BaCaRh4In2 (P2/m), +3.6% biaxial strain in the (001) plane, other dimensions held | PBEsol | mean density of states in a window of roughly ±0.2 eV centred on EF: 0.768 states/eV per atom | strain energy: 27.54 meV atom⁻¹ | average in-plane stress (tensile positive): 4.929 GPa
MoRu3 (#25), uniaxially strained by +1% along [010] | BLYP | mean density of states in a window of roughly ±0.2 eV centred on EF: 0.941 states/eV per atom | avg. Fermi velocity vF: 4.578 10⁵ m/s
Nb4Ga2BC (P-31m) | r2SCAN | V/N: 14.8 A^3/atom
C6H3Cl2NO2 (#11), under an applied pressure of 4 GPa | r²SCAN+D3(BJ) | lowest optical phonon frequency at Γ (imaginary shown as negative): 38.70 cm-1
TaTi3P2 (I4mm) | AM05 (remark: doubtful: it includes the strain energy of another functional's geometry) | formation energy from the elements: -1.02 eV atom⁻¹
Ti3Ag2Al (P4/mmm) | HSE06 | calculated bandgap energy: 0.00 eV
LaIrSbO6 (#149), ε_biax = -4.5% in the (0001) plane | LDA (VWN) | mean density of states in a window of roughly ±0.2 eV centred on EF: 0.651 states/eV per atom | spin polarisation in the vicinity of the Fermi level: -66.25 % | largest local spin magnetic moment μ_spin: 0.496 μ_B
Ga2SSe2 (#164) | r²SCAN+rVV10 | V/N: 21.2 A^3/atom